Experimentally, WSi2 (hexagonal, P6222) has a band gap of 0.4 eV (film, thermal gap from intrinsic region above 800 K, metastable phase, sheet resistivity vs temperature). With HSE, we obtain for hexagonal tungsten silicide (P6222) a computed lowest direct bandgap of 1.14 eV, a computed energy gap including spin-orbit interaction of 0.40 eV and a computed smallest direct gap including spin–orbit coupling (SOC) of 1.11 eV.